First-principles data

According to mBEEF, CuSnSb₂ in Cmmm (remark: doubtful) has a mean Fermi velocity of 9.361 10⁵ m/s. According to DFT (r2SCAN), Au₂CrO₂ in P3̄m1 (on the lattice of Ag2CrO2) has a spin polarisation near the Fermi level of 84.94 % and a largest spin moment on one atom of 2.427 μB.